First-principles data

Q: What does SevenNet-l3i5 (machine-learned potential) give for rhombohedral Zn₄SSe₂Te [R3m] (remark: doubtful: this method may have relaxed the cell to another structure than the given one)?
A: The heat of formation is -0.38 eV per atom.

Task: estimate the DFT-PBEsol result for monoclinic BiLiNa₃Cs₂As [Pm].
Answer: heat of formation -0.40 eV per atom

Q: What does hybrid DFT (HSE06) give for trigonal Ca₂SF₂ [P3̄m1]?
A: The computed smallest valence-to-conduction band gap at the same k-point is 4.705 eV.

Q: What does MACE-MPA-0 (machine-learned potential) give for SrMn2P2 [Fmmm]?
A: The max. Γ phonon freq. (computed cell) is 328.1 cm⁻¹.

Q: What does HSE12 give for tetragonal Ru₂NbTi [P4/mmm] (under +1.2% shear between [100] and [001])?
A: The average DOS within approximately ±0.2 eV of the Fermi level is 0.389 states/eV per atom, the mean Fermi velocity ⟨v_F⟩ is 6.073 10⁵ m/s, the E_strain is 0.723 meV per atom and the shear stress is 1.302 GPa.

Q: What does PET-OMat-S (machine-learned potential) give for Ti3ZrC2As2 [P3m1]?
A: The heat of formation is -0.93 eV per atom.

Q: What does DFT-PBEsol give for tetragonal NbTi₂Si₂ [P4/mbm] (uniaxially strained by +3% along [110])?
A: The average DOS within approximately ±0.2 eV of the Fermi level is 0.465 states/eV per atom, the E_strain is 11.38 meV per atom and the σ (uniaxial, tension positive) is 7.831 GPa.

Task: estimate the vdW-DF-cx result for AlZn3 [R-3m].
Answer: average DOS within approximately ±0.2 eV of the Fermi level 0.290 states/eV per atom and mean Fermi velocity ⟨v_F⟩ 13.74 10⁵ m/s